Calculated properties

Ge3Si2C (space group Cm) was studied in optB86b-vdW, where its density of electronic states g(E) within roughly 0.4 eV on either side of the Fermi level equals 0.100 states/eV per atom.
Experiment gives Sb (A7, R-3m) a work function of 4.56 eV (photoelectric). Within DFT (PBEsol), the (11-20) surface of rhombohedral Sb (space group R-3m) (13.0 Å film) is found to have a work function φ of 4.3 eV.